When Zr2Mn4Fe3C3 in C2/c is calculated with r²SCAN, the largest spin moment within a sphere is 2.88 μB and the best other order less best altermagnet is -72 meV per magnetic atom.

When monoclinic ZnGe₂VO₆ in P2₁/c, monoclinic is calculated with r2SCAN+U, the largest spin moment within a sphere is 2.23 μB and the best other order less best altermagnet is -0.6 meV per magnetic atom.

When GeVO2 in C2/m is calculated with r2SCAN+U, the largest spin moment within a sphere is 1.48 μB.

When orthorhombic La₂FeNiSi₄ in Amm2, orthorhombic is calculated with r²SCAN, the largest spin moment within a sphere is 2.08 μB.

When Y7S in Cmcm is calculated with r²SCAN, the largest spin moment within a sphere is 0.30 μB.

We ran r²SCAN on Sc2Se in P-3m1 and found that its largest spin moment within a sphere is 0.33 μB.

When MnGa2 in P4/mmm is calculated with r²SCAN, the largest spin moment within a sphere is 2.53 μB.

When BaTi2P2O in P4/mmm is calculated with r²SCAN, the largest spin moment within a sphere is 0.39 μB.

We ran r²SCAN on monoclinic RuOF₂ in P2₁, monoclinic and found that its largest spin moment within a sphere is 0.72 μB and its best other order less best altermagnet is -2.4 meV per magnetic atom.

When rhombohedral Fe₃Sb₄O₆F₆ in R3m, rhombohedral is calculated with r2SCAN+U, the largest spin moment within a sphere is 3.48 μB.

When tetragonal Sc₂FeNiC in P4/mmm, tetragonal is calculated with r²SCAN, the largest spin moment within a sphere is 1.75 μB.

We ran r2SCAN+U on triclinic Na₂Co(CO₃)₂ in P-1, triclinic and found that its largest spin moment within a sphere is 2.64 μB.

We ran r²SCAN on orthorhombic BaCuF₄ in Cmc2₁, orthorhombic and found that its largest spin moment within a sphere is 0.74 μB and its best other order less best altermagnet is -0.8 meV per magnetic atom.

When tetragonal CoPt₅P in P4/mmm, tetragonal is calculated with r²SCAN, the largest spin moment within a sphere is 2.43 μB.

When tetragonal C₈H₉F₈N₄NiP in P4/nmm, tetragonal is calculated with r2SCAN+rVV10, the largest spin moment within a sphere is 1.65 μB.

We ran r²SCAN on cubic NbV₄In in F-43m, cubic and found that its largest spin moment within a sphere is 0.32 μB, its mean spin splitting in the top 1 eV of filled states is 0.064 eV, its mean spin splitting in the bottom 1 eV of empty states is 0.091 eV and its best other order less best altermagnet is 0.0 meV per magnetic atom.